DFT results

| compound | space group | observed | functional | result |
|---|---|---|---|---|
| MnAlF5 | Cmcm | - | r2SCAN+U | ⟨q_Bader⟩(Mn) 1.69 e; ⟨q_Bader⟩(Al) 2.65 e; ⟨q_Bader⟩(F) -0.87 e |
| Ca2Pt3Zn | R-3m | - | r²SCAN | ⟨V_Bader⟩(Ca) 12.9 Å³; ⟨V_Bader⟩(Pt) 23.6 Å³; ⟨V_Bader⟩(Zn) 13.5 Å³ |
| Sc6C3S2 | C2/m | - | r²SCAN | net magnetic moment μ 0.07 Bohr magnetons per atom |
| RbPbCrF6 | P3 | - | HSE06 | calculated band gap 5.45 eV |
| SrCa3Pd | Amm2 | - | r²SCAN | ρλ along the worst axis 32.9 ×10⁻¹⁶ Ω m² |
| Ba3AgSb2O9 | P-3m1 | - | r²SCAN | calculated energy gap including spin-orbit interaction 0.00 eV |
| BaIn2Sn4 | Cmmm | - | r²SCAN | unscreened free-electron (Drude) plasma energy 5.28 eV; lowest bare plasma energy over all polarisations 3.21 eV; lowest plasmon energy ħω_pl 11.44 eV; plasmonic FOM (−Re ε/Im ε) at 633 nm 0.56; solar-weighted absorptance of an optically thick sample 28 %; light transmittance τv of a 10 nm layer 20 % |
| Sr2HfS4 | Pbam | - | r2SCAN+rVV10 shifted to the HSE06 gap | calculated excess of the optical onset over the energy gap 0.47 eV; energy at which direct absorption first reaches 10 per micrometre 3.87 eV; absorption coefficient at 589 nm from direct transitions 0.00 per μm; limiting efficiency of a 0.5-micrometre-thick solar cell based on the direct absorption spectrum 5.4 % |
| half-Heusler TiNiSn | F-43m | electron mass 1.9 m_e (half-Heusler, polycrystal, 1.3e+19 carriers per cm³, 298 K, density-of-states, derived from Seebeck coefficient and carrier density, minor Ti6Sn5 and Sn phases, Seebeck and Hall) | r²SCAN | conduction-band effective mass 0.86 m_0 |
| Sc5MgGa4 | P4/mmm | - | r²SCAN | interband ε2 at 3 eV 12; interband ε2 at 5 eV 8.9 |
| Zr3TaGa2 | Fmm2 | - | r²SCAN | incompressibility 132 GPa |
| Sr4Au5Zn2 | P2/m | - | r²SCAN | ε1 at 633 nm -6.7; Im(ε) at 633 nm 10 |